## Si(001)-(2×1):H, reaction SnCl4(g) + H* → SnCl3* + HCl(g) (exchange with a surface group; the two bonds swap partners) at a surface Ge atom next to Si, 2.36 nm² surface cell
r²SCAN+rVV10 results
Sn-Ge bond length of the newly formed bond in the product: 2.61 angstrom

## H-covered Ge(111), reaction SnCl4(g) + H* → SnCl3* + HCl(g) (exchange with a surface group; the two bonds swap partners) at a surface Ge atom, 1.25 nm² cell
r²SCAN+rVV10 results
Sn-Ge bond length of the newly formed bond in the product: 2.64 angstrom